At the r2SCAN+rVV10 level, a cobalt interstitial defect (Coᵢ) in Ge₄Se₃S (P1̄) (alloy with ordered site occupancies) shows a distance from the Co atom to its nearest neighbour, Ge (charge +1) of 2.27 Å, a distance from the Co atom to its nearest neighbour, S (charge 0) of 2.21 Å and a distance from the Co atom to its nearest neighbour, S (charge -1) of 2.16 Å.